At the r2SCAN meta-GGA level, AgW on amorphous ZrO2 (remark: a learned potential made the glass; this method failed a lab check: effective work function on HfO₂) shows an effective work function of 3.892 eV.